First-principles data

B3LYP-D4/C-PCM with 12 explicit outer waters gives Pb(C₂H₇NO)(H₂O)₃²⁺ (aq) (square pyramidal, singlet, ligand bound by 1 alcohol OH and 1 amine N, protonated at coordinated alcohol O; ligand, in any protonation state: ethanolamine) (remark: a structure keeps a stray imaginary mode) a ⟨r(Pb–N_amine)⟩ of 2.490 angstrom, a mean bond length from Pb to the ligand's alcohol OH of 2.664 Å, a mean Pb–O(water) bond distance of 2.596 angstrom, a number of hydrogen bonds accepted from the solute by outer-shell water molecules of 9 and a number of hydrogen bonds donated to the solute by outer-shell water molecules of 4.